Compound  Case  Theory  Remark  Result
β-Si₃N₄(0001) surface terminated with 6.0 OH nm⁻² and 6.0 NH nm⁻²  reaction O-[C3H9Si]* + MoCl5 → O-MoCl4* + [C3H9Si]Cl at a full inhibitor layer of (dimethylamino)trimethylsilane (bound by SiMe3(NMe2) + H* → SiC3H9* + C2H7N; 2.0 per nm²), less one molecule per cell,, 10 Pa gas pressure, 1.50 nm² cell  transition-state theory on rev-vdW-DF2//r2SCAN+rVV10  not checked against measurements; an unconfirmed saddle; the slab has a lower form; with estimated vibrations  lg(k/s⁻¹) for the reaction starting from the adsorbed state, 400 °C -9.6
a-Ta₂O₅ with a surface OH coverage of 4.7 per nm²  reaction O-H* + HfCp(OMe)3 → O-Hf(OMe)3* + CpH (HfCp(OMe)3 = (cyclopentadienyl)trimethoxohafnium), 10 Pa gas pressure, 1.27 nm² cell  transition-state theory on optB88-vdW//r2SCAN+rVV10  r2SCAN+rVV10 missed its lab check on sticking probabilities; includes a rearrangement of the surface; one patch of a glass that a learned potential made; the slab has a lower form; with estimated vibrations  lg(k/s⁻¹) for the reaction starting from the adsorbed state, 250 °C 7.5
SiOCH, modeled as methylated amorphous SiO₂ with 2.8 Si-CH₃ and 1.4 OH per nm²  reaction C-H* + RuO4 → C-(RuO4·H)* at a full inhibitor layer of octylphosphonic acid (bound by OctPO3H2 + OH* → PC8H18O3* + H2O; 0.7 per nm²), 10 Pa gas pressure, 1.45 nm² cell  transition-state theory on optB88-vdW//r2SCAN+rVV10  not checked against measurements; an unconfirmed saddle; one patch of a glass that a learned potential made; the slab may have a lower form; with estimated vibrations  lg(k/s⁻¹) for the reaction starting from the adsorbed state, 250 °C 1.2
bare W(110)  reaction [C6H13S]* + HfCp(NMe2)3 → NMe2* + [C6H13S]Hf(C5H5)(NMe2)2 (HfCp(NMe2)3 = (cyclopentadienyl)tris(dimethylamido)hafnium) at a full inhibitor layer of hexanethiol (bound by HexSH → C6H13S* + ½ H2; 6.1 per nm²), 1.48 nm² cell, gas at 10 Pa  transition-state theory on optB88-vdW//r2SCAN+rVV10  not checked against measurements; from a constrained structure, not a true saddle; with estimated vibrations  lg(k/s⁻¹) for the reaction starting from the adsorbed state, 250 °C -131.7
bare Ru(0001)  reaction Ru(tmm)(CO)3 → Ru(tmm)(CO)2* + CO* (Ru(tmm)(CO)3 = tricarbonyl(trimethylenemethane)ruthenium) at a full inhibitor layer of 3-hexyne (bound by hexyne → C6H9* + ½ H2; 3.2 per nm²), 1.57 nm² cell, gas at 10 Pa  transition-state theory on rev-vdW-DF2//r2SCAN+rVV10  not checked against measurements; with estimated vibrations  lg(k/s⁻¹) for the reaction starting from the adsorbed state, 250 °C -6.3
a-Al₂O₃ with a surface OH coverage of 7.2 per nm²  reaction SiMe2(NMe2)2 → SiMe2(NMe2)* + NMe2* (SiMe2(NMe2)2 = bis(dimethylamino)dimethylsilane), 10 Pa gas pressure, 1.11 nm² cell  transition-state theory on optB88-vdW//r2SCAN+rVV10  r2SCAN+rVV10 missed its lab check on sticking probabilities; one patch of a glass that a learned potential made; other bonds change too; the saddle covers only part of the step; the slab has a lower form; with estimated vibrations  lg(k/s⁻¹) for the reaction starting from the adsorbed state, 250 °C -5.2
a-HfO₂ with a surface OH coverage of 6.7 per nm²  reaction GaMe3 → GaMe2* + Me* (GaMe3 = trimethylgallium), 10 Pa gas pressure, 1.19 nm² cell  transition-state theory on rev-vdW-DF2//r2SCAN+rVV10  this method missed its lab check on sticking probabilities; one patch of a glass that a learned potential made; with estimated vibrations  lg(k/s⁻¹) for the reaction starting from the adsorbed state, 250 °C 5.2
clean (110) facet of Mo  reaction MoO2Cl2 → MoO2Cl* + Cl* at a full inhibitor layer of hexafluoroacetylacetone (enol) (bound by Hhfac → C5HO2F6* + ½ H2; 2.6 per nm²), 10 Pa gas pressure, 1.54 nm² cell  transition-state theory on optB88-vdW//r2SCAN+rVV10  not checked against measurements; from a constrained structure, not a true saddle; the top may be a constrained point on the way into the layer; with estimated vibrations  lg(k/s⁻¹) for the reaction starting from the adsorbed state, 400 °C -4.8
amorphous TiO2 with 4.1 OH per nm²  reaction O-H* + Ru(PhEt)(Et-chd) → O-Ru(Et-chd)(PhEt·H)* (Ru(PhEt)(Et-chd) = (1-ethyl-1,4-cyclohexadiene)(ethylbenzene)ruthenium), 1.46 nm² cell, gas at 10 Pa  transition-state theory on rev-vdW-DF2//r2SCAN+rVV10  this method missed its lab check on sticking probabilities; a higher saddle may lie on the way; a lower path may exist; crowded by its periodic images; one patch of a glass that a learned potential made; the saddle covers only part of the step; with estimated vibrations  lg(k/s⁻¹) for the reaction starting from the adsorbed state, 250 °C -0.1
hydroxylated monoclinic ZrO₂ (1̄11) surface with a bridging OH density of 4.5 nm⁻²  reaction [C5H13O2Si]* + Ru(tmm)(CO)3 → [C5H13O2Si]Ru(tmm)(CO)2* + CO (Ru(tmm)(CO)3 = tricarbonyl(trimethylenemethane)ruthenium) at a full inhibitor layer of trimethoxy(propyl)silane (bound by Si(nPr)(OMe)3 + H* → SiC5H13O2* + CH4O; 2.3 per nm²), less one molecule per cell,, 10 Pa gas pressure, 1.33 nm² cell  transition-state theory on optB88-vdW//r2SCAN+rVV10  not checked against measurements; from a constrained structure, not a true saddle; with estimated vibrations  lg(k/s⁻¹) for the reaction starting from the adsorbed state, 250 °C -22.1